HSE06@PBE predicts that SnSiO4 (space group Cmmm) has a calculated smallest direct gap of 4.035 eV.
LDA gives Li6CoCl8 (space group Fm-3m) a largest spin moment on one atom of 2.377 μB.
r²SCAN gives Sc$_{3}$AlGaN$_{5}$ (space group Imm2, No. 44) (+1.5% biaxial strain parallel to (010)) a lowest optical phonon at the zone centre (negative if imaginary) of 93.72 cm⁻¹, a mean electronic relative permittivity of 8.050 and a long-wavelength refractive index (mean over directions) of 2.837.
rSCAN predicts that Sr2ZrPbO6 (space group P4/mmm) (remark: doubtful: it includes the strain energy of another functional's geometry) has a formation energy of -2.7 eV/atom.
PBEsol gives wurtzite Si$_{0.5}$Ge$_{0.5}$ (space group P6$_{3}$mc, No. 186) (+1.6% biaxial strain parallel to (10$\bar{1}$0)) a volume of 22 Å³/atom.
PBEsol predicts that SrCoNO$_{2}$ (space group P4/mmm, No. 123) (remark: doubtful) has a spin polarisation near the Fermi level of -38.54 % and a largest spin moment on one atom of 0.385 μB.
PBEsol predicts that ordered In$_{0.5}$Al$_{0.5}$P (space group P3m1, No. 156) (+1% (0001) biaxial strain, out-of-plane dimension fixed) has a calculated band gap of 1.1 eV. Experiment gives In0.5Al0.5P (alloy, F-43m) a smallest direct gap of 2.61 eV (film, 6e+17 carriers per cm³, p-type cladding layer in laser structure, photoreflectance).
PBEsol gives Fe2MnNi (space group P4/mmm) (remark: doubtful) a density of 8.881 g/cm³, a mean distance to the nearest neighbour of 2.443 Å, a lattice constant a of 2.451 Å, a lattice constant c of 21.05 Å and a mean distance from the Mn site to its 14 nearest neighbours of 2.593 Å.